Calculated properties

Q: What does B3LYP-D4/C-PCM with no outer waters give for the uncharged aqueous species [As(C2O4)(OH)] (trigonal pyramidal, singlet, ligand bound by 2 carboxyl O; ligand, in any protonation state: oxalate)?
A: The shortest bond length from As to the ligand's carboxyl O is 1.895 Å, the longest bond length from As to the ligand's carboxyl O is 1.900 Å and the bond length from As to hydroxide is 1.774 Å.